Computed values

Task: estimate the rVV10 result for orthorhombic CaThBr6 in Pmma, #51 (remark: doubtful).
Answer: electron effective mass m* 4.14 m_e

Q: What does r2SCAN give for orthorhombic Cu2Al4AsPSe4 in C222, #21?
A: The electron effective mass m* is 0.27 m_e.

Task: estimate the r²SCAN+rVV10 result for triclinic Mo2O2ICl7 in P1, #1.
Answer: electron effective mass m* 1.44 m_e

Q: What does r2SCAN give for monoclinic Cs3GaAs2 in C2/c, #15?
A: The electron effective mass m* is 0.29 m_e.

Task: estimate the PBEsol result for triclinic GaB4AsP3Sb in P1, #1 (remark: doubtful).
Answer: electron effective mass m* 0.31 m_e

Q: What does r2SCAN give for V4O2H7F in P1 (remark: doubtful)?
A: The electron effective mass m* is 1.31 m_e.

Q: What does HSE06 give for monoclinic Ba5Bi2O2 in C2/m, #12 (remark: doubtful)?
A: The electron effective mass m* is 0.65 m_e.

Q: What does r2SCAN give for triclinic BaVSn2F8 in P-1, #2?
A: The electron effective mass m* is 0.72 m_e.

Q: What does r2SCAN give for monoclinic Cu2HfS2Se in C2/m, #12?
A: The electron effective mass m* is 0.79 m_e.

Task: estimate the LDA result for orthorhombic BiAsS3 in Pnma, #62.
Answer: electron effective mass m* 0.20 m_e

Q: What does HSE06 give for monoclinic RbTlIn2I3Cl in Pm, #6?
A: The electron effective mass m* is 0.42 m_e.

Task: estimate the r2SCAN result for tetragonal AgCdHgBSe4 in I-4, #82.
Answer: electron effective mass m* 0.06 m_e